Calculations on TaWNb2S8 in P3m1 with rVV10 yield a minimum optical phonon frequency ω_min at the Γ point (imaginary modes negative) of 13.81 cm-1.
Calculations on intermetallic Zr2TiCu in P4/mmm with HSE06 hybrid DFT yield a minimum optical phonon frequency ω_min at the Γ point (imaginary modes negative) of 118.3 cm-1.
Calculations on cubic O3Re with SOGGA yield a minimum optical phonon frequency ω_min at the Γ point (imaginary modes negative) of 366.4 cm-1.
With r2SCAN meta-GGA, we obtain for intermetallic CoPdNi4 in Cmmm (+0.75% (001) biaxial strain) a minimum optical phonon frequency ω_min at the Γ point (imaginary modes negative) of 146.8 cm-1.